We ran r²SCAN-L on the (110) surface plane of YZrCo2 (P4/mmm) (film 9.0 angstroms in thickness) (remark: doubtful: it includes the strain energy of another functional's geometry) and found that its surface formation energy is 1.78 J/m2.
When the (100) surface of SrRuRhP2 (I-4m2) (3.9 Å film) is calculated with PET-MAD-S 1.6 (machine-learned potential), the surface formation energy is 1.32 J/m2.
When the (110) surface plane of VCrFe2 (F-43m) (film 4.0 angstroms in thickness) is calculated with MACE-MPA-0 (machine-learned potential), the surface formation energy is 2.49 J/m2.
We ran HISS on the (010) surface plane of MgZn2O3 (Cc) (film 14.5 angstroms in thickness) (remark: doubtful: it includes the strain energy of another functional's geometry) and found that its surface formation energy is 1.28 J/m2.
When the (11-20) surface plane of Ba2Pt6AlP (R-3m) (film 9.8 angstroms in thickness) is calculated with DFT-r2SCAN, the surface formation energy is 1.11 J/m2.
When the (010) surface of SrHOI (Pnma) (4.2 Å film) is calculated with DFT-PBEsol, the surface formation energy is 0.31 J/m2.
We ran DFT-PBEsol on the (001) surface plane of RuAsTe (P2_1/c) (film 14.7 angstroms in thickness) and found that its surface formation energy is 1.22 J/m2.
When the (110) surface plane of RbKAuAs (Ama2) (film 12.1 angstroms in thickness) is calculated with DFT-PBEsol, the surface formation energy is 0.53 J/m2.
When the (100) surface plane of ScTi2N2 (Immm) (film 9.3 angstroms in thickness) is calculated with DFT-PBEsol, the surface formation energy is 2.75 J/m2.
When the (001) surface of CaAg2Sn (Pmmn) (10.6 Å film) is calculated with DFT-HSE06 (remark: doubtful: it includes the strain energy of another functional's geometry), the surface formation energy is 0.62 J/m2.
We ran DFT (LDA) on the (110) surface plane of potassium tetrafluoropalladate(II) (K2PdF4) (C2/m) (film 10.0 angstroms in thickness) and found that its surface formation energy is 0.45 J/m2.
When the (110) surface plane of TaWMoSi6 (I4mm) (film 9.1 angstroms in thickness) is calculated with MS-B86bl (remark: doubtful: it includes the strain energy of another functional's geometry), the surface formation energy is 2.36 J/m2.
When the (110) surface of Fe2CoAl (F-43m) (6.0 Å film) is calculated with HISS (remark: doubtful: it includes the strain energy of another functional's geometry), the surface formation energy is 1.31 J/m2.
When the (11-20) surface plane of Hf3ZrC2N2 (R3m) (film 4.8 angstroms in thickness) is calculated with vdW-DF-cx (remark: doubtful: it includes the strain energy of another functional's geometry), the surface formation energy is 3.80 J/m2.
We ran DFT-r2SCAN on the (11-20) surface plane of TaNiGa (P-6m2) (film 10.3 angstroms in thickness) and found that its surface formation energy is 2.28 J/m2.
We ran DFT-r2SCAN on the (100) surface plane of Cd4MnS4Se (I-4) (film 4.6 angstroms in thickness) and found that its surface formation energy is 0.67 J/m2.
We ran DFT-PBEsol on the (100) surface of TaRhNiCu (I-4m2) (5.7 Å film) and found that its surface formation energy is 2.84 J/m2.
We ran DFT-HSE06 on the (11-20) surface plane of BaZnSi (P6_3/mmc) (film 8.6 angstroms in thickness) (remark: doubtful: it includes the strain energy of another functional's geometry) and found that its surface formation energy is 0.75 J/m2.
We ran DFT-PBEsol on the (110) surface plane of MnCu3Al4 (P4/mmm) (film 10.3 angstroms in thickness) and found that its surface formation energy is 1.34 J/m2.
When the (001) surface of SrSeO3 (P21/m) (12.5 Å film) is calculated with DFT-r2SCAN, the surface formation energy is 0.33 J/m2.
When the (11-20) surface plane of Pt2NiAg (R-3m) (film 8.2 angstroms in thickness) is calculated with DFT-r2SCAN, the surface formation energy is 1.88 J/m2.
When the (100) surface plane of Na3Tl2Br5 (C2/m) (film 18.9 angstroms in thickness) is calculated with rev-vdW-DF2 (remark: doubtful: it includes the strain energy of another functional's geometry), the surface formation energy is 0.32 J/m2.
When the (111) surface plane of platinum(II,IV) oxide (Pt3O4) (Pm-3n) (film 8.1 angstroms in thickness) is calculated with SOGGA, the surface formation energy is 1.70 J/m2.
We ran DFT (LDA) on the (101) surface of V2Co2Zn (P4/mbm) (9.9 Å film) (remark: doubtful: it includes the strain energy of another functional's geometry) and found that its surface formation energy is 3.25 J/m2.
We ran MACE-MPA-0 (machine-learned potential) on the (11-20) surface plane of Hf4AuGeN2 (P-6m2) (film 4.8 angstroms in thickness) and found that its surface formation energy is 1.56 J/m2.
When the (11-20) surface plane of YTlSSe (P6_3mc) (film 4.0 angstroms in thickness) is calculated with DFT-HSE06, the surface formation energy is 0.43 J/m2.
When the (100) surface of Ti5In2Sn (I4/mmm) (8.3 Å film) is calculated with DFT-HSE06 (remark: doubtful: it includes the strain energy of another functional's geometry), the surface formation energy is 1.60 J/m2.
We ran r²SCAN+SOC on the (11-20) surface of Hf4AuSnN2 (P-6m2) (6.5 Å film) (remark: doubtful: it includes the strain energy of another functional's geometry) and found that its surface formation energy is 1.76 J/m2.
We ran BEEF-vdW on the (001) surface plane of Zr3Au2Zn4 (C2/m) (film 21.0 angstroms in thickness) (remark: doubtful: it includes the strain energy of another functional's geometry) and found that its surface formation energy is 1.31 J/m2.
We ran MACE-MPA-0 (machine-learned potential) on the (100) surface plane of Nb3WMo2 (Cmmm) (film 9.0 angstroms in thickness) (remark: doubtful: the cells may differ in a second way, such as a distortion that only some of them made, so their differences needn't come from the stated change) and found that its surface formation energy is 2.59 J/m2.
We ran DFT-r2SCAN on the (110) surface plane of Ba2LuWO6 (Fm-3m) (film 5.9 angstroms in thickness) and found that its surface formation energy is 1.26 J/m2.
When the (10-10) surface plane of ZrCoC (P-62m) (film 15.4 angstroms in thickness) is calculated with DFT-PBEsol, the surface formation energy is 2.55 J/m2.